At the r2SCANh level, MgSnAsP (space group Cc) shows an E_f of -0.42 eV atom⁻¹.